When triclinic TaVSn₂Se₈ (space group P1̄) is calculated with rVV10 (remark: doubtful: the cell and its end members may not have kept one structure), the mixing energy relative to TaSnSe₄ and VSnSe₄ in the C2/m structure is -3.104 meV per atom.